hydroxylated α-cristobalite SiO2(101) (single silanols, 4.9 OH/nm²), O atom (in Cl2HOSi; bonded to H and Si; accepting an H bond from O, donating an H bond to O) of the adsorbed product of the step O-SiCl3* + H2O → O-SiCl2(OH)* + HCl (earlier: SiCl4 binds at O-H and loses Cl as HCl), coverage 0.61 × 10¹⁴ cm⁻² | r2SCAN+rVV10 (remark: the product may have lower forms) | d(O–H): 0.98 Å | d(O–Si): 1.62 Å | H-to-acceptor distance in the hydrogen bond received from oxygen: 1.91 Å | H···O distance of the donated hydrogen bond: 1.86 Å | height above the topmost non-hydrogen atom of the adsorbate-free surface: 1.3 Å